Calculated properties

1. loss of one I atom from adsorbed AlHI to the Al/Rh-terminated RhAl(110) surface, leaving AlH* and I*: rev-vdW-DF2 (remark: this method missed its lab check; a bond is so stretched that an adsorbate may be little more than its pieces) intrinsic activation energy of the surface step, from the adsorbed reactant 0.50 eV
2. NiAl (nickel monoaluminide) (Pm-3m, #221), Fe diffusion by exchange with a vacancy, on the Al sublattice, in a pair with one Al vacancy: PBEsol on r2SCAN geometries (remark: the same calculation in r2SCAN missed its lab check) Ea for diffusion at constant cv 2.40 eV
3. As + Hg system (two neutral atoms in free space), head-on impact, CM-frame energies, lowest electronic state obtained: scalar-relativistic CCSD(T) (remark: not checked against measurements) classical turning point at 1 eV 2.268 Å, classical turning point at 3 eV 1.979 Å, classical turning point at 10 eV 1.702 Å, classical turning point at 30 eV 1.448 Å, classical turning point at 100 eV 1.174 Å, classical turning point at 300 eV 0.937 Å
4. NbC (niobium carbide) (Fm-3m, #225), Al diffusion by exchange with a vacancy, substitutional on the C site, paired with a C vacancy, chemical potentials limited by the elemental phases or spontaneous vacancy formation, competing compounds neglected: r2SCAN meta-GGA (remark: this method missed its lab check; diffusion in real samples may be far faster) Ea for diffusion, equilibrium cv, Nb-rich 2.04 eV, Ea for diffusion, equilibrium cv, C-rich 2.11 eV
5. an adatom of F on free-standing monolayer 1T-ZrSe2: HSE06 hybrid DFT (remark: a shallow level, mostly set by the cell's size; depends on the cell's size; such values missed their lab check) acceptor ionization energy (1-/0) 0.19 eV, transition level ε(1-/0) measured down from the CBM 1.02 eV, (0/-1) transition level referenced to vacuum -5.99 eV
6. lone Ta ad-atom directly on InP(110), with no layer in between, with any surface reaction taken into account: rev-vdW-DF2 (remark: the same calculation in r2SCAN+rVV10 missed its lab check; it reacts with the surface, and a lower structure may well be missing) adatom adsorption energy vs. free atom, sign chosen so that positive means bound 6.00 eV
7. bare Cu(111), reaction SiMe3* → SiMe2* + Me* (further dissociation; following SiMe3(NMe2) → SiMe3* + NMe2*; the grafted Si is bonded to three Cu of the surface), 0.88 nm² cell: RPBE//r2SCAN+rVV10 (remark: not checked against measurements) net energy change on reaction, ΔE 0.93 eV
8. α-quartz silica (P3_221, #154), Si vacancy defect, charge -3, spin 1/2, about C1 symmetry, nucleus: O with 2 Si at 1.58 to 1.82 Å, part of the defect, 2.97 Å from the atom with the most spin: PBEsol on HSE06 geometries (remark: HSE06, which gave the structure, may spread the hole too far) isotropic hyperfine interaction with the oxygen-17 nucleus 0.59 MHz, b(¹⁷O) in A∥ = a + 2b -0.22 MHz, oxygen-17 quadrupole coupling constant (QCC) -5.65 MHz, spin density integrated over the atom's Voronoi cell -0.001 electrons
9. Al3Ru2 (I4/mmm, #139), randomly placed Al atoms on Ru sites, c = 3.0/100 per lattice site, or 8% relative to Ru sites only: LDA on PBEsol geometries electronic density of states at the Fermi energy, N(EF) 0.29 states/(eV atom)
10. Mg (magnesium) (I4/mmm, #139), relaxed using the r2SCAN functional: r2SCAN meta-GGA (remark: in the main functional it relaxed into a higher symmetry; the lattice has imaginary phonons at 295 K in one or more functionals) Sharvin conductance per unit area through the (001) plane 0.921 ×10¹⁵ S/m², Sharvin conductance per unit area through the (100) plane 0.921 ×10¹⁵ S/m², Sharvin conductance per unit area through the (110) plane 0.922 ×10¹⁵ S/m², Sharvin conductance per unit area through the (101) plane 0.921 ×10¹⁵ S/m², Sharvin conductance per unit area through the (111) plane 0.922 ×10¹⁵ S/m²
11. SiH2F2(ads) → SiH2F(ads) + F(ads) on the Mo(321) surface: optB88-vdW//rev-vdW-DF2 (remark: not checked against measurements) energy change of the surface reaction, each species adsorbed on its own -1.07 eV
12. a-Si:H with C_H = 10 at.% (simulation cell: H12Si108), reaction Si-Si + H2 → Si-H + H-Si of one molecule with one Si-Si bond, at one reaction site screened for a low transition-state energy, with a 2.34 Å bond, first shell of attacked Si: 4 Si, of leaving Si: 4 Si at 93°, 104° and 139° from that bond: r2SCAN+rVV10 (remark: this method missed its lab check on reaction energies; a learned potential made the glass; some cells of the glass have a lower form) Gibbs energy of reaction ΔrG (25 °C, all partial pressures 1 bar) 0.64 eV, Gibbs energy of reaction ΔrG (400 °C, all partial pressures 1 bar) 1.13 eV, Gibbs energy of reaction ΔrG (900 °C, all partial pressures 1 bar) 1.77 eV
13. TiN (Fm-3m), under a constant hydrostatic tension of 2 GPa, in shear on (110) along [1-10], other stresses relaxed, stress and strain counted from the hydrostatic state: r2SCAN meta-GGA strain enthalpy at 1.4% shear strain 1.4 meV atom⁻¹, strain enthalpy at 3.5% shear strain 8.6 meV atom⁻¹, strain enthalpy at 7% shear strain 33.4 meV atom⁻¹, strain enthalpy at 10.5% shear strain 72.8 meV atom⁻¹
14. hexagonal molybdenum disilicide, substitutional O on the Si site: r2SCAN with HSE06 band edges (remark: an unsure finite-size correction; a charge may not be stable; a less sure level; this method missed its lab check) transition level ε(4-/2-) measured from the VBM 0.16 eV, transition level ε(4-/2-) measured down from the CBM 0.38 eV
15. clean (-111) face of ZrO2 in the monoclinic phase, S atom (in SH; bonded to H, and to Zr of the surface) of reacted H2S (split into SH (on Zr) and H (on O)), coverage 0.75 × 10¹⁴ cm⁻²: HSE06 ΔSCF on r2SCAN+rVV10 geometries (remark: its lab check passed, but had no case like this; other products may be lower) binding energy Eb of the sulfur 2p3/2 level with respect to the vacuum level of the surface without adsorbates (calibrated to one measured line) 166.64 eV
16. free-standing (100) film of 5 cation layers cut from body-centred tetragonal (P42/mnm) AlN, clean slab, indexed to a 5.3 × 5.3 × 3.1 Å bulk cell: LDA on r2SCAN+rVV10 geometries (remark: not checked against measurements) surface energy γ (mean of both faces) 1.78 J m-2, energy difference ΔE relative to the bulk P63mc wurtzite polymorph 443.9 meV per cation, energy of the crystal that it was cut from relative to the bulk wurtzite (P63mc) phase 81.2 meV per cation, absolute electrostatic potential energy difference between the vacuum regions on either side of the slab 0.00 eV
17. amorphous Al2O3 with 7.2 OH/nm², tricarbonyl(cycloheptatriene)molybdenum adsorbed on a full inhibitor layer of ethanol (bound by EtOH + OH* → C2H5O* + H2O; 5.4 per nm²), less one molecule per cell,, 1.11 nm² supercell: r2SCAN+rVV10 (remark: not checked against measurements; one patch of a glass that a learned potential made; the slab has a lower form) E_ads of the molecule (negative = bound) -0.96 eV
18. PdSi (palladium monosilicide) (Pnma, #62), Si-rich by 0.2 at.%: r2SCAN + dilute-defect thermodynamics (remark: this method missed its lab check on diffusion in compounds) apparent activation energy for a-axis diffusion by the Si vacancy mechanism at 300 °C, vacancy formation plus migration 2.65 eV, Q_eff (E_f + Em) for diffusion via Pd interstitials, ∥ a, 300 °C 4.36 eV
19. removal of one hydrogen atom from an isolated SnH3(SH) molecule to leave SnH2(SH): CCSD(T)//ωB97X-D3(BJ) (remark: not checked against measurements) bond dissociation energy (BDE) at 0 K 3.12 eV
20. PtAl2 (platinum dialuminide) (Fm-3m, #225), (211) facet: rev-vdW-DF2 (remark: not checked against measurements; the surface reconstructs far from this termination) work function 4.47 eV
21. thiophene adsorbed on bare monoclinic HfO2(-111), molecularly adsorbed at 0.76 per nm²: r2SCAN+rVV10 distortion energy of the surface on adsorption 0.15 eV, adsorbate deformation energy 0.02 eV, adsorbate-surface interaction energy E_int at the adsorbed geometry -1.24 eV, Ec^nl contribution to E_ads -0.44 eV
22. amorphous 4:2:3 indium-gallium-zinc oxide, O atom (bonded to 3 In and 1 Zn; 3.43 Å from the defect) at an O vacancy holding one H (charge +1; as H on metal; the missing O was bonded to 2 In and 1 Zn; nearest metals In at 2.0 Å, Zn at 2.1 Å, In at 2.1 Å, Ga at 3.5 Å and In at 3.5 Å): LAK on r2SCAN geometries (remark: such values missed their lab check; a learned potential made the glass) electric quadrupole coupling constant C_Q of the O-17 nucleus 2.11 MHz
23. Si on Al's site in a stack of amorphous Al2O3 between TaN(001) electrodes with 4.8 more O per nm², 2.9 Å from the electrode's outer plane at interface 1, at a site bonded to 4 O, 8.0×10¹³ per cm²: r2SCAN meta-GGA (remark: one site in one model; includes a wider rearrangement of the stack; not checked against measurements) formation energy at the electrode's Fermi level (against Si and fcc Al) 1.54 eV
24. N(Si)2 dangling-bond defect near the interfaces of Si3N4 with the polar faces of GaN, 1.8 Å into the amorphous Si3N4 from interface 2, the N face, (000-1), of GaN against Si3N4, total charge +1, reaction: among the atoms of N-H + H on an anion, a step that breaks N-H, N-Si and N-H and forms N-H, N-Si and N-H: r2SCAN meta-GGA (remark: one path at one site in one model; not checked against measurements) initial-state energy relative to an isolated neutral dangling bond, gas-phase H2 and a hole at the valence-band maximum of GaN -3.98 eV, final-state energy relative to the isolated neutral dangling bond, gas-phase H2 and a hole at the GaN VBM -4.96 eV